compound; space group; theory; volume [Å³/atom]
Cs2SrSn2S4; C2/m, monoclinic; HSE06; 32.9